r2SCAN+rVV10 predicts that the band of the antisymmetric deformation of SnH3 bonded to Si (2 modes per cell) at the reacting site after the step SnH4(g) → SnH3* + H* (at two bonded surface atoms (bare Si and bare Si)) on otherwise hydrogen-terminated Si(110) surface (1.3 nm² cell) (remark: the product may have lower forms) has an intensity-weighted average harmonic wavenumber of 719 cm⁻¹ and a harmonic frequency with H replaced by D of 510 cm⁻¹.
r2SCAN+rVV10 predicts that the band of the antisymmetric C-H stretch of CH3 bonded to Si (4 modes per cell) at the reacting site before the step O-H* + O-SiMe2(NMe2)* → (O)2SiMe2* + HNMe2 (earlier: SiMe2(NMe2)2 binds at O-H and loses NMe2 as HNMe2) on OH-terminated amorphous InGaZnO4 (6.9 OH nm⁻²) (1.2 nm² cell) (remark: such values missed their lab check in r2SCAN+rVV10; one small patch, and a learned potential made the glass) has an intensity-weighted average harmonic wavenumber of 3099 cm⁻¹, a band position with Morse anharmonic correction of 2972 cm⁻¹ and a harmonic frequency with H replaced by D of 2291 cm⁻¹.
r2SCAN+rVV10 predicts that the band of the torsion of OH bonded to Hf (one mode per cell) at the reacting site after the step O-HfCl(OH)2* + H2O → O-Hf(OH)3* + HCl (earlier: HfCl4 binds at O-H and loses Cl as HCl, then H2O replaces the grafted group's Cl with OH, releasing HCl (twice)) on α-cristobalite SiO2(101) with 4.9 single silanols per nm² (1.6 nm² cell) (remark: such values missed their lab check in r2SCAN+rVV10; the product may have lower forms; less sure, as it couples to atoms that were held) has a harmonic frequency of 448 cm⁻¹ and a harmonic frequency with H replaced by D of 344 cm⁻¹.
RPBE at r2SCAN's lattice predicts that Ca on the Al site adjacent to B on the Al site (CaAl–BAl) in wurtzite aluminum nitride (charge 0, Cs symmetry, local vibrational mode: the highest of 2, mainly a stretch of N-B) has a harmonic vibrational frequency of 1134 cm⁻¹.
PBEsol gives the band of the bend of OH bonded to two Al (mixed with the symmetric Mo-O stretch of O bonded to two Al and Mo; the 3rd highest in wavenumber of 3 such; 2 modes per cell) at the reacting site after the step O-H* + (O)2MoF4* → (O)3MoF3* + HF (earlier: MoF6 binds at O-H and loses F as HF, then the grafted group loses F as HF to another O-H) on hydroxylated α-Al2O3(0001), with 15.3 bridging OH per nm² (1.4 nm² cell) (remark: such values missed their lab check in r2SCAN+rVV10; the product may have lower forms) an intensity-weighted average harmonic wavenumber of 817 cm⁻¹.
r2SCAN+rVV10 predicts that a loss peak (mostly the C-H stretch of CH2 bonded to C and two Rh) in the infrared difference spectrum (after less before, reacting groups only, field normal to the surface, 20 cm-1 line width) of the step Et* + H* → C2H6 (earlier: C2H6 dissociates at a bond to H) on bare Rh(111) (1.0 nm² cell) (remark: such values missed their lab check in r2SCAN+rVV10; the product may have lower forms) has a harmonic frequency of 2288 cm⁻¹.
rev-vdW-DF2 predicts that the band of the symmetric C-H stretch of CH2 bonded to C and Ru (2 modes per cell) at the reacting site after the step Ru(dmbd)(CO)3 → Ru(dmbd)(CO)2* + CO* (dmbd = 2,3-dimethylbutadiene) on Al(111) (clean) (1.1 nm² cell) (remark: such values missed their lab check in r2SCAN+rVV10; the product may have lower forms) has an intensity-weighted average harmonic wavenumber of 3023 cm⁻¹.
r2SCAN+rVV10 gives the band of the Si-N stretch of NH2 bonded to Si (3 modes per cell) at the reacting site before the step N-H* + Si(nPr)Cl3 → N-Si(nPr)Cl2* + HCl on β-Si3N4(0001) with 6.0 NH2/nm² and 6.0 NH/nm² (1.5 nm² cell) (remark: such values missed their lab check in r2SCAN+rVV10) an intensity-weighted average harmonic wavenumber of 832 cm⁻¹ and a harmonic frequency with H replaced by D of 789 cm⁻¹.
r2SCAN+rVV10 predicts that the band of the symmetric Si-C stretch of CH3 bonded to Si (one mode per cell) at the reacting site after the step SiMe3(NMe2) → SiMe3* + NMe2* on Cu(100) (clean) (1.0 nm² cell) (remark: such values missed their lab check in r2SCAN+rVV10; the product may have lower forms) has a harmonic frequency of 603 cm⁻¹ and a harmonic frequency with H replaced by D of 550 cm⁻¹.
PBEsol at r2SCAN's lattice gives a Ga vacancy adjacent to Si on the Ga site (VGa–SiGa) in α-gallium(III) nitride (charge -2, C1 symmetry, local vibrational mode: the 3rd highest of 6 found about its light atoms, mainly a stretch of N-Si) (remark: the defect has a further local mode, which wasn't calculated; may lie within the host's longitudinal optical band) a harmonic vibrational frequency of 736 cm⁻¹.
RPBE at r2SCAN's lattice gives N on O's site next to a vacancy of Al in rhombohedral LaAlO3 (R-3c) (charge +1, C1 symmetry, local vibrational mode: the 2nd highest of 2, an asymmetric O-N-O stretch) (remark: its lab check passed, but had no case like this) a harmonic vibrational frequency of 844 cm⁻¹.
PBEsol at r2SCAN's lattice predicts that B on Ga's site next to interstitial H in zinc-blende GaAs (F-43m) (charge -1, C3v symmetry, local vibrational mode: the highest of 4, mainly a stretch of B-H) has a harmonic frequency calculated in the 64-atom host supercell with one k-point of 2325 cm⁻¹.
r²SCAN gives a P vacancy adjacent to Be on the In site (VP–BeIn) in zinc-blende indium(III) phosphide (F-43m) (charge +2, C3v symmetry, further mode above the host's phonon bands: the highest of 2 calculated, largest on a P with 4 In as neighbours) (remark: the defect has a further local mode, which wasn't calculated; further local modes may be missing) a harmonic vibrational frequency of 356 cm⁻¹.
rev-vdW-DF2 predicts that the band of the bend of OH bonded to two Hf (mixed with the Hf-O stretch of OH bonded to two Hf; the 3rd highest in wavenumber of 3 such; one mode per cell) at the reacting site after the step O-H* + O-MoO2Cl* → (O)2MoO2* + HCl (earlier: MoO2Cl2 binds at O-H and loses Cl as HCl) on hydroxylated monoclinic HfO2(001), with 7.6 bridging OH per nm² (1.1 nm² cell) (remark: such values missed their lab check in r2SCAN+rVV10; the product may have lower forms; less sure, as it couples to atoms that were held) has a harmonic frequency of 488 cm⁻¹.
PBEsol gives the band of the Si-O stretch of OH bonded to Si (the lower in wavenumber of 2 such; 11 modes per cell) on (0001) face of 4H-SiC with each surface silicon capped by a single OH group (1.0 nm² cell) (remark: an idealized termination) an intensity-weighted average harmonic wavenumber of 833 cm⁻¹.
PBEsol at r2SCAN's lattice predicts that Ga on the In site adjacent to C on the O site (GaIn–CO) in cubic indium sesquioxide (charge +4, C1 symmetry, local vibrational mode: the highest of 3 found about its light atoms, an asymmetric O-C-O stretch) (remark: its lab check passed, but had no case like this; the defect has a further local mode, which wasn't calculated) has a harmonic vibrational frequency of 1471 cm⁻¹.